First-principles data

We ran HSE06 (partly with r²SCAN force constants) + T-matrix and Boltzmann transport on substitutional La on the Si site (La_Si) in 4H-SiC (4H, k-site Si, charge 0, 1 unpaired electron, 1E20 cm^-3, 300 K, relaxation-time approx.) (remark: the same calculation in r2SCAN missed its lab check; leaves out scattering by the defect's spin or reorientation; from a small supercell, whose images affect the defect strongly; the force constants are rough) and found that its frequency at which the cumulative κL reaches 50% of its total is 6.2 THz and its MFP below which phonons contribute 50% of the lattice thermal conductivity is 86 nm.